Within r²SCAN, Fe2P-type Pt₂Ge is found to have a second-order elastic constant C33 of 209.6 GPa, a second-order elastic constant C44 of 73.35 GPa, a Hill-averaged Poisson ratio of 0.410, a polycrystalline P-wave velocity of 3.812 km/s, a polycrystalline shear wave velocity of 1.487 km/s and a θD^el of 201.4 K.